Computed values

crystal  space group  system  theory  near-Fermi-level density of states (DOS, window half-width ≈ 0.4 eV) [states/eV per atom]
PdRh₂Zn₉  P4/mmm  neutral Zn-site vacancy (V(Zn)) (site 4 of 4), 48-atom supercell  r2SCAN+D3(BJ)-ATM  0.379